With PBEsol+D3(BJ), we obtain for Hg3Zn12S3As2Se10 (space group Cm) (intermediate pair) (remark: doubtful) a net magnetic moment of the simulation cell (spin only) of 0.000 Bohr magnetons.